Calculated properties

Q: What does r2SCAN+rVV10 give for a-Se35Te35Ge15P15 (remark: a learned potential made the glass; this method failed its lab check; its conductivities tend to be low)?
A: The Allen-Feldman thermal conductivity (100 K) is 0.115 W/(m K), the Allen-Feldman thermal conductivity (150 K) is 0.120 W/(m K), the Allen-Feldman thermal conductivity (200 K) is 0.122 W/(m K), the Allen-Feldman thermal conductivity (250 K) is 0.123 W/(m K), the Allen-Feldman thermal conductivity (400 K) is 0.124 W/(m K) and the Allen-Feldman thermal conductivity (500 K) is 0.124 W/(m K).